Calculated properties

With r2SCAN+D3(BJ), we obtain for palladium dioxide in P6_3mc (remark: without LO-TO splitting) a highest zone-center phonon frequency of 612 cm-1.

With DFT (PBEsol), we obtain for zinc silicate-II (pressurized to 6 GPa) a static dielectric constant of 10.4. In experiments on Zn2SiO4 (willemite) at ambient pressure, the static permittivity is 6.6 (ceramic, millimeter-wave frequency).

With PET-MAD-S 1.6 (machine-learned potential), we obtain for zinc-blende cadmium sulfide in F-43m (shear strain of +1.5% between the [110] and [001] directions) an energy relative to the unstrained cell of 0.460 meV/atom and a shear stress of 0.364 GPa.

With hybrid DFT (HSE06), we obtain for 2H-BaNiO3 in P63/mmc (-3% uniaxial strain along [0001], other dimensions held) a calculated smallest direct gap of 3.305 eV, an energy relative to the unstrained cell of 11.15 meV/atom and a uniaxial stress, positive in tension of -9.271 GPa.

With DFT (PBEsol), we obtain for VPd in Pmma a bulk modulus of 219 GPa.

Calculations on wurtzite MgSe in P63mc with hybrid DFT (HSE06) yield a calculated band gap of 3.65 eV. Experimentally, MgSe (zinc blende, F-43m) has a band gap of 4.05 eV (300 K).

With HLE17, we obtain for Ba2TlSbO6 in I4/m (remark: doubtful) a hole mass (harmonic mean over directions) of 1.715 m_e.

With WC, we obtain for SrCa2Ga2As4 in C2/m a density of states within about 0.2 eV of the Fermi level of 0.057 states/eV per atom.

Calculations on YTi2N3 in P-3m1 (constrained to the YZr2N3 lattice) with WC yield a density of states within about 0.2 eV of the Fermi level of 0.414 states/eV per atom.

With DFT (PBEsol), we obtain for ordered AlAs0.8Sb0.2 in I-4m2 a bulk modulus of 68 GPa.

With hybrid DFT (HSE06), we obtain for Rb2PdF5 in P4/mmm (at 5 GPa) a lowest optical phonon at the zone centre (negative if imaginary) of 69.64 cm⁻¹.

Calculations on Ca2ZnCd3Ga2Al2 in C2 with DFT-LDA (remark: doubtful: it includes the strain energy of another functional's geometry) yield an energy of mixing from CaZn2GaAl and CaCd2GaAl in the Imm2 structure of 6.956 meV/atom.